Calculated properties

Co at the Al site of the Σ3 (112) symmetric tilt grain boundary about [1-10] in L1₂ Al3Sc (solute coverage 0.61 atoms/nm²) was studied in GGA-PBEsol (remark: the functionals differ on the solute's moment), where its magnetic moment of the Co solute equals 0.00 μB.